DFT results

At the HSE06+D3(BJ) level, palladium tin sulfide (PdSnS4) (No. 12) shows a volume of 19.4 Å³/atom. According to DFT-PBEsol, the Hf-Zn compound HfZn2 (No. 164) has a formation energy of -0.14 eV/atom. According to DFT-PBEsol, HfGeTe (No. 129) has a bulk modulus of 106 GPa. At the PET-OMat-S (machine-learned potential) level, Cu2InBS4 (No. 82) shows a mean lattice thermal conductivity at 300 K of 2.776 W/(m K), a lattice thermal conductivity across the c axis at 300 K of 2.774 W/(m K), a lattice thermal conductivity along the c axis at 300 K of 2.780 W/(m K) and a mean lattice thermal conductivity at 300 K with a single isotope of each element of 2.802 W/(m K).